Computed values

1. Sr2O2H2IBr [Cm, #8]: r2SCAN mean Sr Bader volume 19.1 Å^3, mean O Bader volume 18.9 Å^3, mean H Bader volume 3.4 Å^3, mean I Bader volume 51.3 Å^3, mean Br Bader volume 44.8 Å^3
2. PbBa4O5 [I4, #79]: r2SCAN splitting of the top two valence bands 0.62 eV